Simulation summary

According to rev-vdW-DF2, the reaction RuH2(PF3)4* → RuH2(PF3)3* + PF3* on Al-terminated RuAl(100) precovered with 1.9 CH3CH(CH2)CH3 per nm² (1.61 nm² cell) (remark: this method missed its lab check on clean surfaces' barriers; any barrier to entering the layer is left out; further bonds break past the saddle) has an energy of the transition state relative to the gas-phase reactant of -0.28 eV.
According to r²SCAN+rVV10//rev-vdW-DF2, the reaction Ru(PhEt)(chd)* → Ru(PhEt)* + chd* on Ru(10-15) precovered with 5.9 O per nm² (1.69 nm² cell, PhEt: ethylbenzene, chd: 1,3-cyclohexadiene) (remark: the same calculation in rev-vdW-DF2 missed its lab check on clean surfaces' barriers; the barrier may be far too high, as the path may not begin at the reactant's lowest pose; the layer rearranges into a higher form than its reference, and a lower one may exist; the search may have missed a lower arrangement of the layer; only an estimate, as no saddle converged) has an energy of the transition state relative to the gas-phase reactant of -2.75 eV and an energy of the transition state less that on the clean surface, both relative to the gas of 2.95 eV.
According to r²SCAN+rVV10//rev-vdW-DF2, the reaction Ir(C2H4)2(Cp)* → Ir(C2H4)2* + (Cp)* on Ir(111) precovered with 5.6 CO per nm² (1.61 nm² cell) (remark: the same calculation in rev-vdW-DF2 missed its lab check on clean surfaces' barriers; any barrier to entering the layer is left out; DFT didn't follow the whole path) has an energy of the transition state relative to the gas-phase reactant of -0.66 eV.
According to optB88-vdW//rev-vdW-DF2, the reaction Si3H8* → SiH3SiH2* + SiH3* on Si-terminated TaSi2(10-12) precovered with 7.9 Br per nm² (1.53 nm² cell) (remark: the same calculation in rev-vdW-DF2 missed its lab check on clean surfaces' barriers; the layer has a lower arrangement that the search missed; the surface itself rearranges; the layer rearranges into a higher form than its reference, and a lower one may exist; may include a further rebuilding of the surface; only an estimate, as no saddle converged) has an energy of the transition state relative to the gas-phase reactant of 2.17 eV.
According to r²SCAN+rVV10//rev-vdW-DF2, the reaction NH3* → NH2* + H* on Mo(110) precovered with 1.1 PhMe per nm² (1.75 nm² cell) (remark: the same calculation in rev-vdW-DF2 missed its lab check on clean surfaces' barriers; any barrier to entering the layer is left out) has an energy of the transition state relative to the gas-phase reactant of -0.34 eV.
According to optB88-vdW//rev-vdW-DF2, the reaction SiH3N(CH3)2* → SiH2N(CH3)2* + H* on Si-terminated C54-TiSi2(111) precovered with 3.9 (Cp) per nm² (in-plane cell area 1.82 nm²) (remark: the same calculation in rev-vdW-DF2 missed its lab check on clean surfaces' barriers; the layer has a lower arrangement that the search missed; getting through the layer probably has a higher barrier) has an energy of the transition state relative to the gas-phase reactant of 0.21 eV.
At the optB88-vdW//rev-vdW-DF2 level, the reaction RhCp(CO)2* → Rh(CO)2* + (Cp)* on Rh(100) (remark: the same calculation in rev-vdW-DF2 missed its lab check) shows an energy of the transition state relative to the gas-phase reactant of -3.80 eV.
At the RPBE//rev-vdW-DF2 level, CoH(PF₃)₄* → Co(PF₃)₄* + H* on Co-precovered Co/Si-terminated CoSi(100) (20.5 Co/nm²) (in-plane cell area 1.56 nm²) shows an energy of the transition state relative to the gas-phase reactant of 1.14 eV.
According to rev-vdW-DF2, F transfer to the surface (WO₂F₂* → WO₂F* + F*) on the Si-terminated (112) slab of tetragonal WSi₂ with a preadsorbed O layer of 4.8 atoms nm⁻² (in-plane cell area 1.24 nm²) (remark: this method missed its lab check on clean surfaces' barriers; the barrier may be too high, as the path starts above the reactants' lowest state; the saddle has no imaginary mode on a rigid slab; the surface itself rearranges; any barrier to entering the layer is left out) has an energy of the transition state relative to the gas-phase reactant of -2.84 eV.
According to optB88-vdW//rev-vdW-DF2, the surface reaction AlCl₃* → AlCl₂* + Cl* on CoAl (110), Al/Co-terminated, carrying 6.6 Cl per nm² beforehand (in-plane cell area 0.91 nm²) (remark: the same calculation in rev-vdW-DF2 missed its lab check on clean surfaces' barriers; the saddle has no imaginary mode on a rigid slab; the layer rearranges into a higher form than its reference, and a lower one may exist; any barrier to entering the layer is left out) has an energy of the transition state relative to the gas-phase reactant of -0.30 eV.
At the RPBE//rev-vdW-DF2 level, the reaction Hf(CH3O)(MeCp)2(CH3)* → Hf(cyclo[C(CH2)CHCHCHCH])(CH3O)(MeCp)(CH3)* + H* on Si-terminated HfSi(210) (axes b < c < a) shows an energy of the transition state relative to the gas-phase reactant of 1.59 eV.
According to r²SCAN+rVV10//rev-vdW-DF2, the elementary step Si₂H₆* → SiH₃SiH₂* + H* on NiSi(111) (Ni/Si termination, PF₃ precoverage 2.6 nm⁻²) (in-plane cell area 1.16 nm²) (remark: the same calculation in rev-vdW-DF2 missed its lab check on clean surfaces' barriers; the layer rearranges into a higher form than its reference, and a lower one may exist; any barrier to entering the layer is left out) has an energy of the transition state relative to the gas-phase reactant of -0.22 eV.
According to optB88-vdW//rev-vdW-DF2, the reaction AlI3* → AlI2* + I* on Al-terminated θ-CuAl2(001) precovered with 2.2 dmap per nm² (1.83 nm² cell, dmap: 1-dimethylamino-2-propoxide) (remark: the same calculation in rev-vdW-DF2 missed its lab check on clean surfaces' barriers; the surface itself rearranges; any barrier to entering the layer is left out) has an energy of the transition state relative to the gas-phase reactant of -2.12 eV.
At the rev-vdW-DF2 level, the RuCl₂(CO)₃* → RuCl(CO)₃* + Cl* step on CsCl-type RuSi(110) with Ru/Si termination and a N(CH₃)₂ precoverage of 3.1 nm⁻² (in-plane cell area 0.97 nm²) (remark: this method missed its lab check on clean surfaces' barriers; the barrier may be too high, as the path starts above the reactants' lowest state; the surface itself rearranges) shows an energy of the transition state relative to the gas-phase reactant of -1.91 eV and an energy of the transition state less that on the clean surface, both relative to the gas of 0.97 eV.
According to rev-vdW-DF2, the reaction SiH2I2* → SiHI2* + H* on Si-terminated IrSi(011) (axes b < a < c) precovered with 2.5 CH2CHCH2 per nm² (in-plane cell area 1.57 nm²) (remark: this method missed its lab check on clean surfaces' barriers) has an energy of the transition state relative to the gas-phase reactant of -0.18 eV.
According to RPBE//rev-vdW-DF2, the reaction Ni(CH2CHCH2)(Cp)* → Ni(CH2CHCH2)* + (Cp)* on Ni-terminated δ-Ni2Si(100) (axes b < a < c) precovered with 7.6 H per nm² (in-plane cell area 1.05 nm²) (remark: the layer rearranges into a higher form than its reference, and a lower one may exist) has an energy of the transition state relative to the gas-phase reactant of 0.34 eV.
At the optB88-vdW//rev-vdW-DF2 level, the reaction Al(CH₃)₂Cl* → Al(CH₃)₂* + Cl* on Al/Sc-terminated Al₃Sc(111) precovered with 3.0 (Cp) per nm² (in-plane cell area 2.03 nm²) (remark: the same calculation in rev-vdW-DF2 missed its lab check on clean surfaces' barriers; the saddle has no imaginary mode on a rigid slab; the surface itself rearranges; may include a further rebuilding of the surface) shows an energy of the transition state relative to the gas-phase reactant of -0.70 eV.
According to RPBE//rev-vdW-DF2, the reaction Ni(CH2CHCH2)(Cp)* → Ni(CH2CHCH)(Cp)* + H* on Si-terminated NiSi2(111) precovered with 2.6 N(CH3)2 per nm² (in-plane cell area 1.15 nm²) has an energy of the transition state relative to the gas-phase reactant of 2.19 eV.